DD-RSH-CAM predicts that Sb on Zn's site in MgZn3Se4 (P-43m) (an ordered alloy) has a distance from the Sb atom to its nearest neighbour, Se (charge 0) of 2.72 Å, a displacement of the Sb atom from the lattice site (charge 0) of 0.77 Å, a distance from the Sb atom to its nearest neighbour, Zn (charge -1) of 2.70 Å and a displacement of the Sb atom from the lattice site (charge -1) of 0.80 Å.